DFT results

Calculations on NiBiY2O6 [No. 69] with r²SCAN+U+rVV10 yield a magnetization M of 0.00 Bohr magnetons per atom.